Simulation summary

formula & case & functional & remark & result \\
\hline
O-vacancy defect near the interface between Si$_{4}$O$_{5}$N$_{2}$ and Si(001) & 4.7 Å into the amorphous Si4O5N2 from interface 1, total charge 0, reaction: among the atoms of Si-Si + H2, a step that breaks H-H and forms Si-H and Si-H & r²SCAN + harmonic transition-state theory & one path at one site in one model; a more direct path may be much lower; may include a change elsewhere in the stack; only H's modes are counted; no tunnelling; not checked against measurements & kinetic isotope effect on the forward rate, hydrogen over deuterium (at 125 °C) 1.8; kinetic isotope effect on the forward rate, hydrogen over deuterium (at 400 °C) 1.9; kinetic isotope effect on the reverse rate, hydrogen over deuterium (at 125 °C) 2.5; kinetic isotope effect on the reverse rate, hydrogen over deuterium (at 400 °C) 1.8 \\
near-interface dangling-bond defect on a Si atom bonded to three O atoms, in SiO$_{2}$ on the polar (0001)/(000-1) surfaces of 4H-SiC & 4.6 Å into the amorphous SiO2 from interface 1, the Si face, (0001), of 4H-SiC against SiO2, total charge 0, reaction: Si-F + H2O → Si-OH + HF & r²SCAN + harmonic transition-state theory & one path at one site in one model; a higher saddle may be missing; only H's modes are counted, with one too many at the saddle; no tunnelling; not checked against measurements & kinetic isotope effect on the forward rate, hydrogen over deuterium (at 125 °C) 1.0; kinetic isotope effect on the forward rate, hydrogen over deuterium (at 400 °C) 1.0; kinetic isotope effect on the reverse rate, hydrogen over deuterium (at 125 °C) 0.8; kinetic isotope effect on the reverse rate, hydrogen over deuterium (at 400 °C) 0.9 \\
single nitrogen vacancy near the interface of fully strained Al$_{0.25}$Ga$_{0.75}$N on (0001)-oriented GaN & 1.0 Å into the Al0.25Ga0.75N from interface 1, the Ga face, (0001), of GaN against Al0.25Ga0.75N, total charge +2, reaction: H in the N vacancy → the vacancy + H on a nearby anion & r²SCAN + harmonic transition-state theory & one path at one site in one model; only H's modes are counted; no tunnelling; not checked against measurements & kinetic isotope effect on the forward rate, hydrogen over deuterium (at 125 °C) 1.1; kinetic isotope effect on the forward rate, hydrogen over deuterium (at 400 °C) 1.3 \\
normal Si-Si bond near the interface between Si(001) and SiO$_{2}$ & 0.2 Å into the amorphous SiO2 from interface 2, total charge 0, reaction: Si-Si + NH3 → Si-NH2 + H-Si & r²SCAN + harmonic transition-state theory & one path at one site in one model; the bonds that change differ from those named; only H's modes are counted; no tunnelling; not checked against measurements & kinetic isotope effect on the forward rate, hydrogen over deuterium (at 125 °C) 5.1; kinetic isotope effect on the forward rate, hydrogen over deuterium (at 400 °C) 2.7; kinetic isotope effect on the reverse rate, hydrogen over deuterium (at 125 °C) 2.0; kinetic isotope effect on the reverse rate, hydrogen over deuterium (at 400 °C) 1.7 \\
a Si dangling bond (backed by three Si) near the interface of HfO2 on Si(001) & 0.6 Å into the Si from interface 1, the upper (001) face of Si against HfO2, total charge +1, reaction: among the atoms of Si-H + H on an anion, a step that breaks Si-H and O-H and forms Si-H and O-H & r²SCAN + harmonic transition-state theory & one path at one site in one model; a more direct path may be much lower; the reactants have a lower arrangement; only H's modes are counted; no tunnelling; the same calculation in HSE06 missed its lab check & kinetic isotope effect on the forward rate, hydrogen over deuterium (at 125 °C) 2.8; kinetic isotope effect on the forward rate, hydrogen over deuterium (at 400 °C) 1.8 \\
a regular O atom near the interface of amorphous HfO2 on amorphous InGa3Zn2O8 & 0.9 Å into the amorphous HfO2 from interface 2, total charge +1, reaction: O-H → H on another O, sought towards the channel's middle & r²SCAN + harmonic transition-state theory & one path at one site in one model; the reactants have a lower arrangement; only H's modes are counted; no tunnelling; not checked against measurements & kinetic isotope effect on the forward rate, hydrogen over deuterium (at 125 °C) 3.7; kinetic isotope effect on the forward rate, hydrogen over deuterium (at 400 °C) 2.4 \\
an O vacancy near the interface of amorphous SiO2 on amorphous InGaZnO4 (model 2) & 1.8 Å into the amorphous SiO2 from interface 2, total charge 0, reaction: the O vacancy + H2 → 2 H on its cations & r²SCAN + harmonic transition-state theory & one path at one site in one model; only H's modes are counted; no tunnelling; not checked against measurements & kinetic isotope effect on the forward rate, hydrogen over deuterium (at 125 °C) 2.3; kinetic isotope effect on the forward rate, hydrogen over deuterium (at 400 °C) 2.1; kinetic isotope effect on the reverse rate, hydrogen over deuterium (at 125 °C) 2.4; kinetic isotope effect on the reverse rate, hydrogen over deuterium (at 400 °C) 1.8 \\
threefold-coordinated Si atom with one dangling bond and three Si neighbours, near the interface between HfSiO$_{4}$ and Si(001) & 0.6 Å into the Si from interface 1, the upper (001) face of Si against HfSiO4, total charge 0, reaction: Si• + HF → Si-F + H & r²SCAN + harmonic transition-state theory & one path at one site in one model; the released atom ends up bonded, not free; more than one step, with one saddle converged; only H's modes are counted; no tunnelling; not checked against measurements & kinetic isotope effect on the forward rate, hydrogen over deuterium (at 125 °C) 4.1; kinetic isotope effect on the forward rate, hydrogen over deuterium (at 400 °C) 2.4; kinetic isotope effect on the reverse rate, hydrogen over deuterium (at 125 °C) 1.1; kinetic isotope effect on the reverse rate, hydrogen over deuterium (at 400 °C) 1.3 \\
regular network Al-O bond near the interface of a-In$_{3}$GaZn$_{2}$O$_{8}$ with an a-Al$_{2}$O$_{3}$ overlayer & 0.1 Å into the amorphous In3GaZn2O8 from interface 1, total charge 0, reaction: Al-O + H2 → Al-H + H-O & r²SCAN + harmonic transition-state theory & one path at one site in one model; only H's modes are counted, with one too many at the saddle; no tunnelling; not checked against measurements & kinetic isotope effect on the forward rate, hydrogen over deuterium (at 125 °C) 0.6; kinetic isotope effect on the forward rate, hydrogen over deuterium (at 400 °C) 0.9; kinetic isotope effect on the reverse rate, hydrogen over deuterium (at 125 °C) 0.9; kinetic isotope effect on the reverse rate, hydrogen over deuterium (at 400 °C) 0.9 \\
threefold-coordinated Si atom with one dangling bond and three Si neighbours, near the interface between Si$_{2}$N$_{2}$O and Si(001) & 1.0 Å into the Si from interface 2, total charge 0, reaction: Si-H → bare Si + H on a nearby anion & r²SCAN + harmonic transition-state theory & one path at one site in one model; only H's modes are counted; no tunnelling; the same calculation in HSE06 missed its lab check & kinetic isotope effect on the forward rate, hydrogen over deuterium (at 125 °C) 0.8; kinetic isotope effect on the forward rate, hydrogen over deuterium (at 400 °C) 1.1; kinetic isotope effect on the reverse rate, hydrogen over deuterium (at 125 °C) 1.8; kinetic isotope effect on the reverse rate, hydrogen over deuterium (at 400 °C) 1.6 \\
oxygen vacancy (V_O) close to the interface between amorphous HfO$_{2}$ and amorphous InGaZnO$_{4}$ & 6.7 Å into the amorphous InGaZnO4 from interface 2, total charge 0, reaction: the O vacancy + H2 → 2 H on its cations & r²SCAN + harmonic transition-state theory & one path at one site in one model; may include a change elsewhere in the stack; the reactants have a lower arrangement; only H's modes are counted; no tunnelling; not checked against measurements & kinetic isotope effect on the forward rate, hydrogen over deuterium (at 125 °C) 3.4; kinetic isotope effect on the forward rate, hydrogen over deuterium (at 400 °C) 2.5 \\
dangling orbital on indium coordinated by two P and one O in the vicinity of the interface that HfO$_{2}$ forms with the In-terminated (001) surface of InP & 0.9 Å into the InP from interface 2, the lower cation-terminated (001) face of InP against HfO2, total charge +1, reaction: In-H + H in a bond of the channel → bare In + H2 & r²SCAN + harmonic transition-state theory & one path at one site in one model; the bonds that change differ from those named; the reactants have a lower arrangement; only H's modes are counted; no tunnelling; not checked against measurements & kinetic isotope effect on the forward rate, hydrogen over deuterium (at 125 °C) 2.4; kinetic isotope effect on the forward rate, hydrogen over deuterium (at 400 °C) 1.8 \\